Task: estimate the DFT-PBEsol result for rhombohedral Ga4AlPAs4 in R3m.
Answer: hole effective mass (harmonic mean over directions) 0.124 mₑ